When the band of the symmetric O-C stretch of CH bonded to two O (mixed with the bend of CH bonded to two O; one mode per cell) at the reacting site after the step O-HfCl3* + HCOOH → O-HfCl2(O2CH)* + HCl (earlier: HfCl4 binds at O-H and loses Cl as HCl) on α-cristobalite SiO2(101) surface with 4.9 single silanol groups per nm² (A_cell = 1.6 nm²) is calculated with r²SCAN+rVV10 (remark: such values missed their lab check in r2SCAN+rVV10; the product may have lower forms), the harm. freq. is 1383 cm^-1 and the harmonic frequency ω of the deuterated analog (D for H) is 1330 cm^-1.
We ran r²SCAN+rVV10 on the band of the antisymmetric N-H stretch of NH2 bonded to Hf (2 modes per cell) at the reacting site after the step N-Hf(NH2)(NEtMe)2* + NH3 → N-Hf(NH2)2(NEtMe)* + HNEtMe (earlier: Hf(NEtMe)4 binds at N-H and loses NEtMe as HNEtMe, then NH3 replaces the grafted group's NEtMe with NH2, releasing HNEtMe) on (0001)-oriented β-Si3N4 with 6.0 NH2 and 6.0 NH surface species per nm² (A_cell = 1.5 nm²) (remark: such values missed their lab check in r2SCAN+rVV10; the product may have lower forms) and found that its intensity-weighted band centre (harmonic) is 3583 cm^-1, its anharmonic wavenumber ν̃_anh (Morse approximation) is 3424 cm^-1 and its harmonic frequency ω of the deuterated analog (D for H) is 2638 cm^-1.
We ran rev-vdW-DF2 on the band of the Ga-O stretch of OH bonded to two Ga (the higher in wavenumber of 2 such; one mode per cell) at the reacting site after the step O-GaMe2* + H2O → O-GaMe(OH)* + CH4 (earlier: GaMe3 binds at O-H and loses Me as CH4) on amorphous InGaZnO4 with 6.9 OH/nm² (A_cell = 1.2 nm²) (remark: such values missed their lab check in r2SCAN+rVV10; one small patch, and a learned potential made the glass; the product may have lower forms) and found that its harm. freq. is 478 cm^-1.
When the band of the bend of SiH bonded to three Si (2 modes per cell) at the reacting site after the step Cl* + H* → HCl(g) (at two top atoms that face each other across a trough (Ge-Cl and Ge-H)) on (110)-oriented silicon with hydrogen surface termination outside the reaction site (A_cell = 1.3 nm²) is calculated with r²SCAN+rVV10 (remark: the product may have lower forms), the intensity-weighted band centre (harmonic) is 623 cm^-1 and the harmonic frequency ω of the deuterated analog (D for H) is 466 cm^-1.
We ran r²SCAN+rVV10 on the band of the W-Cl stretch of Cl bonded to Ru and W (one mode per cell) at the reacting site after the step WCl4* → WCl3* + Cl* (earlier: WCl5 dissociates at its bond to Cl) on bare Ru(0001) (1.0 nm² cell) (remark: such values missed their lab check in r2SCAN+rVV10; the product may have lower forms) and found that its harm. freq. is 321 cm^-1.
When the band of the bend of OH bonded to two Al (the highest in wavenumber of 3 such; 2 modes per cell) at the reacting site before the step O-H* + HfCl4 → O-HfCl3* + HCl on amorphous Al2O3 with 7.2 OH/nm² (A_cell = 1.1 nm²) is calculated with r²SCAN+rVV10 (remark: such values missed their lab check in r2SCAN+rVV10; one small patch, and a learned potential made the glass; other bonds also changed, which the equation doesn't show), the intensity-weighted band centre (harmonic) is 1088 cm^-1 and the harmonic frequency ω of the deuterated analog (D for H) is 809 cm^-1.
When the band of the Hf-N stretch of NH bonded to three Hf (mixed with the antisymmetric Hf-O stretch of O bonded to three Hf; skeletal bend at Hf bonded to N and five O; the lower in wavenumber of 2 such; one mode per cell) at the reacting site after the step N-H* + HfCl4 → N-HfCl3* + HCl on monoclinic HfO2(001) surface after amination, with 3.8 bridging NH2 per nm² and 3.8 bridging OH per nm² (A_cell = 1.1 nm²) is calculated with r²SCAN+rVV10 (remark: such values missed their lab check in r2SCAN+rVV10; the product may have lower forms; less sure, as it couples to atoms that were held), the harm. freq. is 564 cm^-1.
When the band of the C-H stretch of CH3 bonded to Al and Mo (the lower in wavenumber of 2 such; one mode per cell) at the reacting site after the step AlHMe2 → AlMe2* + H* on bare Mo(110) (1.1 nm² cell) is calculated with r²SCAN+rVV10 (remark: such values missed their lab check in r2SCAN+rVV10; the product may have lower forms), the harm. freq. is 2716 cm^-1, the anharmonic wavenumber ν̃_anh (Morse approximation) is 2584 cm^-1 and the harmonic frequency ω of the deuterated analog (D for H) is 1980 cm^-1.